First-principles data

With PBE+U, we obtain for Cs3Cr2F9 [P6_3/mmc] a volume of 19.7 Å³ per atom.
With optB86b-vdW, we obtain for HfZr3Si2Ge2 [Pm] a volume of 18.1 Å³ per atom.
With DFT-PBEsol, we obtain for Heusler Ni2ZnGe a volume of 11.7 Å³ per atom.
With DFT-PBE, we obtain for AgNiSb2 [P-3m1] a volume of 21.1 Å³ per atom.